Ir3Ca2 (Immm) | r²SCAN | sizes of spin moments (with spin-orbit coupling, Ir): 0.48 μB